orthorhombic YPd5Al7 (space group Imm2, no. 44) was studied in r²SCAN, where its Y-4d N(EF) per eV per Y atom equals 0.64, its Pd-4d N(EF) per eV per Pd atom equals 0.24 and its Al-3p N(EF) per eV per Al atom equals 0.28.
Within r²SCAN, tetragonal Ta2Ru5SiB2 (space group P4/mbm, no. 127) is found to have a ρ × λ (worst axis) of 55.6 ×10⁻¹⁶ Ω m².